First-principles data

Compound  Symmetry  Theory  Shear modulus [GPa]  Young's modulus [GPa]  Poisson ratio  Density [g/cm³]  Hydrostatic bulk modulus [GPa]  Universal anisotropy index
Cu3La2NiSi4  P-4m2  DFT (r2SCAN)  72.8  181  0.24  6.31  118  0.20